Ce$_{2}$GeCl$_{2}$ (P$\bar{3}$m1, no. 164); r2SCAN+D3(BJ) (remark: doubtful: the cell isn't fully relaxed); D(E) averaged from about 0.4 eV below to about 0.4 eV above E$_{F}$: 1.599 states/eV per atom; spin polarization near the Fermi level: 94.38 %; maximum local spin moment: 0.938 Bohr magnetons
BaMo$_{6}$Te$_{8}$ (R$\bar{3}$, no. 148); r2SCAN+SOC (remark: doubtful: the average over energy may be far from the value at the Fermi level itself, and can even change the other way); D(E) averaged from about 0.4 eV below to about 0.4 eV above E$_{F}$: 0.319 states/eV per atom
Pt$_{4}$PdCu$_{4}$ (I4/mmm, no. 139); DFT (PBEsol); D(E) averaged from about 0.4 eV below to about 0.4 eV above E$_{F}$: 0.819 states/eV per atom
Zr$_{3}$Ir$_{2}$RhAl$_{3}$ (P31m, no. 157); HISS; D(E) averaged from about 0.4 eV below to about 0.4 eV above E$_{F}$: 0.426 states/eV per atom